Computed values

HSE06 predicts that Mg on Hf's site next to Si on Hf's site in HfZrO4 (Pc) (polar orthorhombic phase, Hf and Zr in alternate (001) planes, charge -1, spin 1/2, about C1 symmetry, nucleus: O with 1 Hf at 2.04 Å, 1 Zr at 2.15 Å and 1 O at 2.34 Å, with the most spin) (remark: this charge is never the stable one) has a smallest-magnitude principal value of the ¹⁷O hyperfine tensor of 70.1 MHz, a ¹⁷O A-tensor eigenvalue of intermediate magnitude of 72.1 MHz, an oxygen-17 hyperfine interaction tensor eigenvalue farthest from zero of -276 MHz and a core-polarization contribution to the ¹⁷O isotropic hyperfine coupling constant of 99.5 MHz.
HSE06 gives the Ta_Hf–N_O pair in monoclinic hafnium oxide (P2_1/c, no. 14) (charge -1, spin 1/2, on the O site with 4 Hf at a mean 2.20 Å, about C1 symmetry, nucleus: O with 2 Hf at 2.01 to 2.14 Å and 1 Ta at 2.05 Å, 2.05 Å from the atom with the most spin) a smallest-magnitude principal value of the ¹⁷O hyperfine tensor of -4.53 MHz, a ¹⁷O A-tensor eigenvalue of intermediate magnitude of 6.88 MHz, an oxygen-17 hyperfine interaction tensor eigenvalue farthest from zero of 8.62 MHz and a core-polarization contribution to the ¹⁷O isotropic hyperfine coupling constant of 1.50 MHz.
HSE06 predicts that Ga on Al's site next to Mg on Al's site in alpha-Al2O3 (R-3c) (charge +1, spin 1, about C1 symmetry, nucleus: O with 4 Al at 1.88 to 2.05 Å, 7.2 Å from the atom with the most spin) has a smallest-magnitude principal value of the ¹⁷O hyperfine tensor of 3.89 MHz, a ¹⁷O A-tensor eigenvalue of intermediate magnitude of 3.91 MHz, an oxygen-17 hyperfine interaction tensor eigenvalue farthest from zero of -42.4 MHz and a core-polarization contribution to the ¹⁷O isotropic hyperfine coupling constant of 12.9 MHz.